DFT results

With DFT (r2SCAN), we obtain for SnHfBaTe5 (P2_1/m) a D_calc of 5.93 g/cc, an E_compound − E_competing phases of 110 meV atom⁻¹ and a cohesive energy of 3.76 eV atom⁻¹.
With r²SCAN+rVV10, we obtain for PNTe (P-1) a D_calc of 4.64 g/cc, an E_compound − E_competing phases of 138 meV atom⁻¹, a cohesive energy of 3.73 eV atom⁻¹ and a Fermi-level density of states of 0.17 per eV per atom.
Calculations on Ta2Zr5La3 (P2_1/m) with DFT (r2SCAN) yield a D_calc of 7.70 g/cc, an E_compound − E_competing phases of 45 meV atom⁻¹, a cohesive energy of 5.57 eV atom⁻¹ and a Fermi-level density of states of 1.00 per eV per atom.
Calculations on Be2Zn3O5 (P2_1) with DFT (r2SCAN) yield a D_calc of 5.14 g/cc, an E_compound − E_competing phases of 28 meV atom⁻¹ and a cohesive energy of 4.77 eV atom⁻¹.
With r²SCAN+U, we obtain for Fe2NiSiO6 (P-3) a D_calc of 4.23 g/cc and an E_compound − E_competing phases of 56 meV atom⁻¹.
Calculations on PbHg2F6 (Cmce) with DFT (r2SCAN) yield a D_calc of 8.68 g/cc and a cohesive energy of 2.90 eV atom⁻¹.
With DFT (r2SCAN), we obtain for Ag2MgSiS4 (I-42m) a D_calc of 3.79 g/cc, an E_compound − E_competing phases of 29 meV atom⁻¹ and a cohesive energy of 3.75 eV atom⁻¹.
Calculations on V3C2 (C2/m) (no spin) with DFT (r2SCAN) yield a D_calc of 5.78 g/cc, a cohesive energy of 6.48 eV atom⁻¹ and a Fermi-level density of states of 0.465 per eV per atom.
With r²SCAN+rVV10, we obtain for Bi2Po2Te (Pnma) a D_calc of 8.71 g/cc, an E_compound − E_competing phases of 71 meV atom⁻¹ and a cohesive energy of 2.64 eV atom⁻¹.
Calculations on VPd2LaO6 (P-1) with DFT (r2SCAN) yield a D_calc of 5.66 g/cc, an E_compound − E_competing phases of 151 meV atom⁻¹ and a cohesive energy of 5.44 eV atom⁻¹.
With r²SCAN+U, we obtain for NiY2SrO5 (Immm) a D_calc of 5.62 g/cc and an E_compound − E_competing phases of 53 meV atom⁻¹.
Calculations on Zn5CN2 (P1) with r²SCAN+rVV10 yield a D_calc of 5.58 g/cc, an E_compound − E_competing phases of 36 meV atom⁻¹, a cohesive energy of 3.26 eV atom⁻¹ and a Fermi-level density of states of 0.10 per eV per atom.
Calculations on Nb3YC3 (P1) with DFT (r2SCAN) yield a D_calc of 6.88 g/cc, a cohesive energy of 7.22 eV atom⁻¹ and a Fermi-level density of states of 0.281 per eV per atom.
With vdW-DF-cx, we obtain for KSbTeSe (Pbcm) a D_calc of 4.72 g/cc.
Calculations on Sc2Mg2Te5 (Cm) with r²SCAN+rVV10 yield a D_calc of 4.83 g/cc, an E_compound − E_competing phases of 21 meV atom⁻¹ and a cohesive energy of 3.97 eV atom⁻¹.
Calculations on NiFeLa2Si2 (P-4m2) with DFT (r2SCAN) yield a D_calc of 6.11 g/cc, an E_compound − E_competing phases of 31 meV atom⁻¹, a cohesive energy of 5.05 eV atom⁻¹ and a Fermi-level density of states of 0.66 per eV per atom.